{"compound": "aminated monoclinic HfO2(001), with 3.8 bridging NH2 and 3.8 bridging OH per nm²", "system": "surface Hf atom (bonded to 5 O and N, and to O of the adsorbate; 1.2 Å below the adsorbate-free surface's top heavy atom) beside intact adsorbed EtOH, coverage 0.95 per nm²", "method": "HSE06 ΔSCF on r2SCAN+rVV10 geometries", "remark": "its lab check passed, but had no case like this; the surface is metastable, as it has a lower form; less sure for a transition metal in a compound", "XPS chemical shift of Hf 4f7/2 from the substrate component [eV]": -0.15}